Simulation summary

c-BN, nickel-for-boron substitution, charge 0, spin 3/2, about Td symmetry, nucleus: B with 4 N at 1.56 Å, 3.61 Å from the atom with the most spin, mean of 6 alike
functional: DD-PBE0 on HSE06 geometries
isotropic ¹¹B hyperfine coupling a: -0.14 MHz
axial ¹¹B hyperfine coupling b (A∥ = a + 2b): 0.48 MHz
quadrupole coupling eQVzz/h of ¹¹B: -0.04 MHz
net spin on the atom (in its Voronoi cell): 0.000 electrons